DFT results

Pd2Au3Sn2 (C2/m) by HSE12s → density of states within about 0.2 eV of the Fermi level 0.234 states/eV per atom